{"compound": "Zr4ZnGa", "space_group": "I422", "method": "r²SCAN", "unscreened free-electron (Drude) plasma energy [eV]": 3.08, "minimum principal-axis bare plasma energy ħω_p,min [eV]": 2.37, "lowest bulk plasmon energy [eV]": 16.65, "localised surface plasmon Q factor (−ε1/ε2) for 633 nm light": 0.06, "solar absorptivity of the opaque material [%]": 38, "VLT (10 nm film) [%]": 19}
{"compound": "Mn3GaC", "space_group": "Pm-3m", "method": "r²SCAN", "unscreened free-electron (Drude) plasma energy [eV]": 2.28, "lowest bulk plasmon energy [eV]": 16.12, "solar absorptivity of the opaque material [%]": 48, "VLT (10 nm film) [%]": 25, "mean imaginary part of the interband dielectric function from 800 to 2500 nm": 27}
{"compound": "Hf6In5Sb", "space_group": "Cmmm, #65", "method": "r²SCAN", "unscreened free-electron (Drude) plasma energy [eV]": 4.64, "minimum principal-axis bare plasma energy ħω_p,min [eV]": 3.34, "lowest bulk plasmon energy [eV]": 14.68, "solar absorptivity of the opaque material [%]": 42, "VLT (10 nm film) [%]": 24, "spectral width of the hyperbolic regime [eV]": 0.00}
{"compound": "CuTiS2", "space_group": "R3m, #160", "method": "r²SCAN", "unscreened free-electron (Drude) plasma energy [eV]": 1.60, "minimum principal-axis bare plasma energy ħω_p,min [eV]": 1.32, "lowest bulk plasmon energy [eV]": 20.28, "interband absorption edge [eV]": 0.77, "solar absorptivity of the opaque material [%]": 62, "VLT (10 nm film) [%]": 45}
{"compound": "eta-AuSn4", "space_group": "Ccce, #68", "method": "r²SCAN", "unscreened free-electron (Drude) plasma energy [eV]": 5.50, "minimum principal-axis bare plasma energy ħω_p,min [eV]": 5.41, "lowest bulk plasmon energy [eV]": 13.42, "localised surface plasmon Q factor (−ε1/ε2) for 633 nm light": 0.60, "solar absorptivity of the opaque material [%]": 24, "VLT (10 nm film) [%]": 10}
{"compound": "Zr3RhIr2", "space_group": "Immm, #71", "method": "r²SCAN", "unscreened free-electron (Drude) plasma energy [eV]": 4.34, "minimum principal-axis bare plasma energy ħω_p,min [eV]": 2.65, "lowest bulk plasmon energy [eV]": 13.04, "solar absorptivity of the opaque material [%]": 44, "VLT (10 nm film) [%]": 22, "spectral width of the hyperbolic regime [eV]": 0.00}
{"compound": "CaAgIn", "space_group": "Imm2, #44", "method": "r²SCAN", "unscreened free-electron (Drude) plasma energy [eV]": 4.15, "minimum principal-axis bare plasma energy ħω_p,min [eV]": 3.13, "lowest bulk plasmon energy [eV]": 10.74, "localised surface plasmon Q factor (−ε1/ε2) for 633 nm light": 0.52, "solar absorptivity of the opaque material [%]": 37, "VLT (10 nm film) [%]": 27}
{"compound": "Zr5IrZn4", "space_group": "P4/mmm, #123", "method": "r²SCAN", "unscreened free-electron (Drude) plasma energy [eV]": 2.89, "minimum principal-axis bare plasma energy ħω_p,min [eV]": 1.84, "lowest bulk plasmon energy [eV]": 15.39, "solar absorptivity of the opaque material [%]": 44, "VLT (10 nm film) [%]": 20, "spectral width of the hyperbolic regime [eV]": 0.00}